DFT results

Si(100)-2×1:H, with a single H on every dimer atom, reaction Si-H* + SiH3Cl → Si-SiH2Cl* + H2, 1.18 nm² surface unit cell, gas-phase pressure of 10 Pa
functional: transition-state theory on optB88-vdW//r2SCAN+rVV10
remark: r2SCAN+rVV10 missed its lab check on sticking probabilities; with estimated vibrations
lg(k/s⁻¹) for the reaction starting from the adsorbed state, 250 °C: -6.9